DFT results

orthorhombic CuAu6Al2 (Fmmm) by r2SCAN+rVV10 -> formation energy -0.23 eV/atom
monoclinic Sc5S6 (C2/m) by r2SCAN -> bulk modulus 87 GPa
monoclinic Hg8Cd3OsTe8S4 (Cm) by r2SCAN+rVV10 -> formation energy -0.16 eV/atom
orthorhombic ZrGe3 (Cmcm) by r2SCAN -> formation energy -0.37 eV/atom
monoclinic LaAu2In3 (C2/m) by r2SCAN -> energy of the cheapest swap of two unlike atoms 0.47 eV
stannite Cu2ZnGeS4 (I-42m), (001) surface by r2SCAN+rVV10 -> ionization potential 4.94 eV
monoclinic LiNiBO3 (C2/c) by r2SCAN+U -> bulk modulus 107 GPa
Ag40BiSb7S32 (Cm) by r2SCANh -> formation energy -0.21 eV/atom
trigonal Hf6CN2 (P-31m) by PBEsol -> magnetic moment 0.00 μB/atom
orthorhombic Ca2Pd2Sb (Fdd2) by r2SCAN -> magnetic moment 0.00 μB/atom
LaIr3Ga2 (P6/mmm), (10-11) surface by r2SCAN -> surface energy 1.71 J/m2
monoclinic GdV3O9 (P21/m) by r2SCAN+rVV10 -> formation energy -2.78 eV/atom
cubic ZnO (F-43m), N substituting for O by the study of a defect (r2SCAN, against HSE06's band edges) -> defect's formation energy in mid-gap, under the growth that favours it 2.37 eV
orthorhombic BaPtIn2 (Cmcm) by r2SCAN -> volume 27.1 Å³/atom
orthorhombic YSBr (Pmmn) by r2SCAN+D4 -> bulk modulus 22 GPa
orthorhombic Bi5Nb3O15 (Pnc2), gap: HSE06 by the Bethe-Salpeter equation (on r2SCAN's bands) -> binding energy of the lowest singlet exciton by the Bethe-Salpeter equation 0.168 eV, separation of the lowest singlet from the first that isn't dark 168 meV, height of the lowest singlet exciton above the lowest triplet 0.000 meV